Simulation summary

| formula | symmetry | system | functional | remark | result |
|---|---|---|---|---|---|
| polar orthorhombic (Pca21) Hf0.25Zr0.75O2 with Ga on 12.5% of the cation sites and compensating vacancies on 3.12% of the O sites | - | stress-free, one quasi-random Zr21Hf7Ga4O62 cell | HSE | not checked against measurements; the polar phase is strongly distorted | calculated bandgap (counting any defect levels) 5.47 eV |
| Ni2Al3 | P-3m1 | Si(Al) center, lowest-energy inequivalent site | PBEsol on r2SCAN geometries | not checked against measurements | solution energy of Si relative to bulk Si and bulk Al -0.12 eV |
| bixbyite In2O3 | - | Os(In) center, charge +3, spin 1, on the In site with 6 O at a mean 2.19 Å, about C2 symmetry, nucleus: O with 1 Os at 1.85 Å and 3 In at 2.38 to 2.44 Å, 1.85 Å from the atom with the most spin, mean of 2 alike | PBEsol on HSE06 geometries | - | isotropic hyperfine parameter a for ¹⁷O -2.54 MHz; ¹⁷O dipolar hyperfine coupling T (A∥ = a_iso + 2T) -8.43 MHz; nuclear quadrupole coupling constant of ¹⁷O -5.08 MHz; local spin population from Voronoi analysis 0.133 electrons |
| Nb4N3 | I4/mmm | interstitial O, another low site, O next to 6 Nb, 2.07 Å from the nearest ideal Nb site | RPBE on rescaled r2SCAN geometries | not checked against measurements; the lowest interstitial has a host atom off its site, which may take a high barrier to reach | relative energy above the r2SCAN lowest-energy site, where O has 6 Nb nearest neighbors and host N atoms are relaxed off their lattice sites, no ZPE 0.17 eV |
| subsurface N interstitial in CoSi(100) (Co/Si termination) | - | 1.3 N/nm², most stable site at depth ≤ 2.15 Å | rev-vdW-DF2 | - | N z-coordinate relative to the top atoms of the clean slab (positive towards vacuum) -1.26 Å; d_min(N–Si) 1.76 Å; d_min(N–Co) 1.83 Å; Bader charge on N -1.74 e |
| hydroxylated rutile SnO2(110), with 4.7 terminal OH and 4.7 bridging OH per nm² | - | Ti atom (in Cl3Ti; bonded to 3 Cl, and to 2 O of the surface) of the adsorbed product of the step O-H* + TiCl4 → O-TiCl3* + HCl, coverage 0.78 per nm² | r2SCAN ΔSCF on r2SCAN+rVV10 geometries | not checked against measurements; the product may have lower forms; less sure for a transition metal in a compound | Ti 2p3/2 core-level shift with respect to Ti bound to 4 Cl atoms in gaseous TiCl4 -2.15 eV; initial-state part of BE(Ti 2p3/2) − BE(2p3/2 of Ti bonded to 4 Cl in TiCl4 gas) -1.14 eV; final-state component ΔE_final of the Ti 2p3/2 shift from Ti bonded to 4 Cl in TiCl4 gas -1.01 eV |
| pristine copper (111) substrate | - | N atom (bonded to 2 C and Zr; N-C 1.45 Å, N-Zr 2.08 Å) of intact adsorbed Zr(NMe2)4, at a coverage of 0.67/nm² | r2SCAN ΔSCF on r2SCAN+rVV10 geometries | not checked against measurements | initial-state part of the N 1s shift (relative to N bonded to 2 C and Zr in gaseous Zr(NMe2)4, after adding the adsorbate-free surface's work function) 1.54 eV |
| silicon dangling bond bonded to three N with Sb substituted for the silicon atom, near the interface of Si3N4 on the polar faces of GaN | - | GaN(000-1)/a-Si3N4, N face, interface 2, distance 5.1 Å into a-Si3N4 | HSE | one site in one model; this method missed its lab check | a_iso (14N, atom with the most spin, q = +1) 30.1 MHz |
| one H atom on free-standing monolayer h-BN with a 21.8° tilt grain boundary of pentagons and heptagons containing B–B bonds | - | relaxed defect has out-of-plane asymmetry, one face labeled upper, at the transition state for passing through it | HSE06-D3(BJ) on r2SCAN+rVV10 geometries | - | total spin magnetic moment 1 μ_B |
| amorphous gallium zinc oxide with an atomic Ga:Zn ratio of 2:1 | - | Zn atom (with a share of the trapped electrons; neighbours O at 2.05, 2.05 and 2.09 Å; nearest metal Ga at 2.54 Å; 2.11 Å from the defect) at an O vacancy holding one H (charge -1; as H on metal; the missing O was bonded to 2 Ga and 2 Zn; nearest metals Ga at 1.8 Å, Zn at 2.1 Å, Zn at 2.1 Å, Ga at 2.4 Å and Ga at 3.3 Å) | r²SCAN | a learned potential made the glass; metals trap two of the electrons; includes a lasting rearrangement of the glass | Δns in the atomic sphere relative to the same atom without the defect 0.07 |
| initially bare GaN(10-10), after adsorbing 6.1 Cl per nm² | - | 0.99 nm² cell | r2SCAN+rVV10 | a rebuilt layer, which a real surface needn't reach; from a provisional projection | mean ICOHP per Cl-Ga bond, added Cl with 2 Ga neighbors -4.21 eV; average Cl–Ga ICOBI of added Cl atoms coordinated to 2 Ga 0.54 |
| amorphous Ga-Zn oxide (Ga:Zn = 1:2) | - | Ga atom (with a share of the trapped electrons; neighbours O at 1.86, 1.87 and 1.89 Å; nearest metal Ga at 2.62 Å; 1.69 Å from the defect) at an O vacancy (charge 0; the missing O was bonded to 3 Ga and 1 Zn; nearest metals Ga at 1.6 Å, Ga at 1.7 Å, Ga at 2.1 Å, Zn at 2.4 Å and Ga at 3.1 Å) | HSE06 on r2SCAN geometries | such values missed their lab check; a learned potential made the glass | ⁷¹Ga quadrupolar coupling constant C_Q 10.0 MHz; asymmetry ηQ of the quadrupole coupling tensor 0.69 |
| 4H-SiC | P63mc | Al on Si's site next to interstitial F, 4H polytype, charge 0, on the Si site with 4 C at 1.88 to 1.89 Å | r²SCAN | - | Bader atomic charge at a single C site (distance to defect centre: 3.2 Å) -2.77 e; q_Bader(Si) averaged over 2 atoms 3.3 Å from the defect center 2.74 e; q_Bader(C) averaged over 2 atoms 3.4 Å from the defect center -2.71 e; Bader atomic charge at a single Si site (distance to defect centre: 5.1 Å) 2.72 e |
| baddeleyite-type HfO2 | - | W(i) center, spin magnetic moments of 1 and 0 μB in charge states +3 and +2, respectively | HSE | the host also self-traps holes; such barriers missed their lab check, and real ones can be far lower | activation barrier for capture of a hole at charge +2, Marcus model 1.56 eV |
| single Br-for-Si substitution 1.9 Å under the mixed Co–Si termination of CoSi2(110) | - | - | rev-vdW-DF2 | metastable, as the impurity lies over 1 eV lower away from the site | Br z-coordinate relative to the top atoms of the clean slab (positive towards vacuum) -1.70 Å; Br displacement from the ideal lattice site 0.19 Å; d_min(Br–Co) 2.30 Å; d_min(Br–Si) 2.76 Å; Bader charge on Br -0.29 e; greatest distance moved by a host atom 0.39 Å |
| wurtzite AlN | - | Hf(Al)–N(i) pair, charge +1, spin 1/2, about C1 symmetry, nucleus: Al with 4 N at 1.86 to 1.89 Å, 5.21 Å from the atom with the most spin | HSE | the isotropic part lacks core polarization | ²⁷Al Fermi contact coupling A_iso 5.88 MHz; axial part b of the aluminum-27 hyperfine interaction (A∥ = A_iso + 2b) 0.84 MHz |